trigonal Mg3Ni2Rh intermetallic (space group P-3m1) was studied in r2SCAN, where its width of the energy range where the principal components of Re ε differ in sign equals 0.00 eV and its average imaginary part of the interband relative permittivity (800–2500 nm) equals 40.
C15H17N5S2 (space group P-1) was studied in r2SCAN+rVV10, where its VB1–VB2 splitting equals 0.00 eV.
Within r2SCAN, Pd2In2O7 (space group Fd-3m) is found to have a conduction-band density-of-states effective mass of 12 m₀, a Nc at room temperature of 1e+21 per cm³, an energy separation to the next conduction band of 0.00 eV, a hole effective mass of 2.4 m₀, an effective hole mass for density of states calculations of 4.8 m₀ and a NV (300 K) of 2.6e+20 per cm³.
monoclinic GaSn2 intermetallic (space group C2/m) was studied in r2SCAN, where its atomic volume equals 24.8 Å3/atom.
Ba4CaNb3O12 (space group Im-3m) was studied in r2SCAN, where its atomic volume equals 14.4 Å3/atom.
Within r2SCAN+U shifted to the HSE06 gap, Ag2NiMnO4 (space group P2/m) is found to have a theoretical absorption onset relative to the band gap of 0.47 eV, a lowest photon energy with direct absorption coefficient α_dir ≥ 10 μm⁻¹ of 2.14 eV, a direct optical absorption coefficient α at λ = 589 nm of 5.8 per μm and a photovoltaic efficiency limit of a 0.5 μm film from direct optical transitions of 19.5 %.
monoclinic Eu(IO3)2 (space group C2/c) was studied in r2SCAN, where its total DOS at the Fermi energy calculated with SOC equals 0.75 per eV per atom.
Within r2SCAN, tetragonal LaAg2PuO2Te2 (space group P4mm) is found to have a theoretical E_gap of 0.48 eV.
Within r2SCAN+U, CeNiPuO6 (space group P-31c) is found to have an effective mass of electrons of 15.00 m₀.
monoclinic CsAuI2 (cesium gold iodide) (space group C2/m) was studied in r2SCAN+rVV10, where its m*h (7° off [101]) equals 1.1 m₀, its hole eff. mass (b direction) equals 1.9 m₀ and its m*h (∥ [10−1]) equals 2.2 m₀.
K3V3O8 (space group P-3m1) was studied in r2SCAN+U, where its hole effective mass in the ab plane equals 3.3 m₀.
Experimentally, Lu2O3 (Mn2O3 type, Ia-3) has a longitudinal speed of sound of 5.073 km/s (polycrystal, 293 K, 96% dense, resonance), a transverse speed of sound of 2.772 km/s (polycrystal, 293 K, 96% dense, resonance) and a Debye temperature of 376.1 K (polycrystal, 293 K, from elastic constants, 96% dense). rhombohedral lutetium oxide (Lu2O3) (space group R-3c) was studied in r2SCAN, where its K/μ equals 2.17, its compressional wave velocity equals 5.24 km s⁻¹, its transverse elastic wave velocity vt equals 2.80 km s⁻¹, its Debye sound velocity vD equals 3.12 km s⁻¹, its Debye temperature equals 390 K and its minimum lattice thermal conductivity κ_min equals 1.1 W/m-K.